DFT results

Hf3VO8 (Immm) by r²SCAN -> volume 11.9 Å^3/atom
Ca4Pt2FeNiN2 (I4/mmm), +1.6% isotropic strain within the (001) plane by PBEsol -> volume 17.4 Å^3/atom
ZnIn2PbCl6 (R3) by DD-RSH-CAM -> calculated band gap E_g 4.23 eV
MgGa3 (Pm-3m) by PET-OMAD-S (machine-learned potential) -> polycrystalline shear modulus in the Voigt-Reuss-Hill approximation 12.41 GPa, VRH Young's modulus 34.56 GPa, single-crystal elastic constant C11 73.52 GPa, single-crystal elastic constant C12 43.82 GPa, single-crystal elastic constant C44 11.00 GPa, polycrystalline Poisson's ratio ν (Hill average) 0.393